amorphous SiO2 with 4.1 OH/nm², reaction O-H* + TiCl4 → O-TiCl3* + HCl at a full inhibitor layer of acetic acid (bound by AcOH + OH* → C2H3O2* + H2O; 3.4 per nm²), less one molecule per cell,, surface cell area 1.45 nm², p = 10 Pa; transition-state theory on r²SCAN+rVV10 (remark: not checked against measurements; one patch of a glass that a learned potential made; the slab has a lower form; with estimated vibrations); log10 of the rate coefficient for desorption of the gaseous product in s⁻¹ at 250 °C 11.2; decadic logarithm of the reaction probability per incident molecule at 250 °C -4.5